Computed values

| formula | space group | case | theory | remark | result |
|---|---|---|---|---|---|
| Li2PrGaS4 | I-42m, tetragonal | - | r²SCAN | 4f moments left out | magnetic moment 0.00 μB per atom |
| Nd3O4F | R-3m, rhombohedral | - | r²SCAN | 4f moments left out | magnetic moment 0.00 μB per atom |
| Y2NiRh | Fm-3m, cubic | (111) facet, ISPIN = 1 | GGA-PBEsol | - | work function 3.10 eV |
| MgHfAuB3 | P-3m1 | (0001) surface | r²SCAN | - | work function 4.21 eV |
| In2GeSe | I-42d | (211) surface | r2SCAN+rVV10 | - | surface energy 0.65 J/m² |
| LiCuSe | F-43m, cubic | temperature: 300 | Boltzmann equation in r2SCAN | - | mean width of the phonons, as a share of their frequency, in r2SCAN at 300 K 5.9 % |
| arsenopyrite-type RuAsS | - | temperature: 300 | Boltzmann equation in r2SCAN+rVV10 | - | mean lattice thermal conductivity in r2SCAN with dispersion forces at 300 K 35.1 W/(m K); lattice thermal conductivity in its worst direction at 300 K by the Boltzmann equation in r2SCAN 32.14 W/(m K); ratio of the best direction's lattice thermal conductivity to the worst's at 300 K by the Boltzmann equation in r2SCAN 1.20; mean width of the phonons, as a share of their frequency, at 300 K by the Boltzmann equation in r2SCAN 0.28 %; share of the lattice thermal conductivity that is tunnelling between modes at 300 K by the Boltzmann equation in r2SCAN 0.40 % |
| Pr22ThOs7Tl4 | Cmc2_1, orthorhombic | - | r²SCAN | 4f moments left out | magnetic moment 0.00 μB per atom |